DFT results

Formula; Space group; Method; Minimum ħω_p over polarizations [eV]; Total solar absorptance of a smooth, flat surface [%]
I3LiLu; P6322, No. 182; r2SCAN+rVV10; 1.14; 76